Calculations on an interstitial Mo atom (Mo(i)) in cubic AlP with r2SCAN with HSE06 band edges (remark: a lower state may be missing; less sure for a partly filled d or f shell) yield a (+/2+) double donor level above the valence band of 0.65 eV, a (+/2+) double donor level below the conduction band of 1.63 eV, a (0/+) donor level above the valence band of 1.25 eV and a (0/+) donor level below the conduction band of 1.03 eV.
With DLPNO-CCSD(T)/CBS//B3LYP-D4 plus ωB97M-V/SMD solvation with no outer waters and a literature proton hydration energy, we obtain for the aqueous equilibrium [WO4]²⁻ + Cl⁻ + H2O + H⁺ ⇌ [WO2Cl(OH)3]²⁻ (remark: not checked against measurements, and ωB97M-V/SMD's mean absolute error on binding constants is 8.1 log units) a log K at 25 °C of 4.1.
With harmonic transition-state theory on optB88-vdW//rev-vdW-DF2, we obtain for the surface reaction BH2_ads → BH_ads + H_ads on single-crystal Ni(111) (remark: the same calculation in rev-vdW-DF2 missed its lab check on barriers) a log10 k_f(200 °C) in s⁻¹ of 12.2, a log10 k_f(300 °C) in s⁻¹ of 12.4, a log10 k_f(400 °C) in s⁻¹ of 12.5 and a log10 of the reverse rate constant in s⁻¹ at 300 °C, per site at unit coverages of 10.4.
With HSE06, we obtain for the adjacent V_Mo + H_ads pair (substitutional vanadium plus adatom) in freestanding 1L-MoSe2 (2H) (remark: the same atoms are lower as another defect; such values missed their lab check) a (0/+) donor level above the valence band of -0.11 eV, a (0/+) donor level below the conduction band of 2.08 eV, a charge-state transition energy E(+1/0) on the absolute vacuum scale of -5.83 eV, a (-/0) acceptor level above the valence band of 1.57 eV, a (-/0) acceptor level below the conduction band of 0.41 eV and a charge-state transition energy E(0/-1) on the absolute vacuum scale of -4.15 eV.
Calculations on a surface Zn atom (bonded to 3 O, and to O of the adsorbate; 1.6 Å below the adsorbate-free surface's top heavy atom) beside reacted hexafluoroacetylacetone (enol) (split into C5HF6O2 (on In and Zn) and H (on O)) on clean amorphous InGaZnO4 (coverage 0.86 per nm²) with r2SCAN on r2SCAN+rVV10 geometries (remark: one small patch, and a learned potential made the glass; other products may be lower) yield an initial-state Bader charge of Zn (no core hole) of 1.33 e and a final-state Bader charge of Zn, including the core-hole charge of 1.93 e.
With DD-PBE0 on HSE06 geometries, we obtain for a substitutional Te impurity neighboring a lattice vacancy (Te(Si)–V(Si)) in c-Si (charge +1, spin 1/2, about Cs symmetry, nucleus: Si with 3 Si at 2.35 to 2.48 Å, 3.7 Å from the atom with the most spin, mean of 2 alike) an atomic spin population (Voronoi partitioning) of 0.028 electrons.
With rev-vdW-DF2, we obtain for breakdown of CH2C(O)N already adsorbed on copper (111) into CH2* and NCO* (remark: not checked against measurements) a reaction energy with each species adsorbed separately of -0.20 eV.
With HSE06 on r2SCAN geometries, we obtain for an O atom (bonded to 2 In and 2 Ga; to 2 In and 1 Ga without the defect; 3.65 Å from the defect) at an O vacancy (charge +2; the missing O was bonded to 1 In and 2 Ga; nearest metals Ga at 2.3 Å, Ga at 2.4 Å, In at 2.4 Å, Ga at 3.1 Å and Ga at 3.1 Å) in non-crystalline In-Ga oxide of metal composition In:Ga = 2:1 (remark: such values missed their lab check; a learned potential made the glass; the structure isn't a minimum in HSE06; includes a lasting rearrangement of the glass) a ¹⁷O quadrupolar coupling constant C_Q of 3.92 MHz.
With r2SCAN+rVV10, we obtain for interstitial K in 2H-MoS2 (space group P63/mmc) a Bader charge of the K atom in charge state +1 of 0.75 e.
Calculations on an isolated slab with 8 metal-atom layers built from bulk ferroelectric Pca21 ZrO2 in the (011) orientation (polar axis c, with 2 × (O replaced by 2 F) on each face per 38 Å² cell) with r2SCAN on r2SCAN+rVV10 geometries (remark: not checked against measurements) yield a relative energy of the parent bulk polymorph, referenced to bulk monoclinic P21/c of 50.0 meV per cation.
With r2SCAN+rVV10//rev-vdW-DF2, we obtain for an adlayer of MoCp on Mo(321) (1.11 nm² cell) (remark: not checked against measurements; at best metastable in rev-vdW-DF2; lies above a mixture of thinner and denser layers in rev-vdW-DF2) an average formation energy per adsorbate at a coverage of 5.4 nm⁻², relative to bulk Mo and gas-phase CH4 and H2 of 6.48 eV.
With scalar-relativistic ωB97M-V, we obtain for an isolated pair of neutral Y and In atoms (lowest electronic state found, head-on collision, by centre-of-mass energy) (remark: not checked against measurements) a minimum interatomic separation R_min in a collision at 1 eV of 2.306 Å, a minimum interatomic separation R_min in a collision at 3 eV of 2.124 Å, a minimum interatomic separation R_min in a collision at 10 eV of 1.822 Å, a minimum interatomic separation R_min in a collision at 30 eV of 1.523 Å, a minimum interatomic separation R_min in a collision at 100 eV of 1.200 Å and a minimum interatomic separation R_min in a collision at 300 eV of 0.935 Å.